Computed values

| Formula | Case | Theory | Remark | Lowest deposition temperature within the ALD window, scanned from 50 to 400 °C [°C] |
|---|---|---|---|---|
| thermal ALD of Ni on Ni(111) from NiCp2, then chd | doses: 10 Pa for 2 s then 100 Pa for 10 s, with 5 s purges, chd: 1,3-cyclohexadiene | a mean-field microkinetic model on r²SCAN+rVV10//rev-vdW-DF2 (worse than guessing on published processes) | this model missed its lab check; the model has no sink for the precursor's carbon, so any that stays limits growth; the window has gaps | 50 |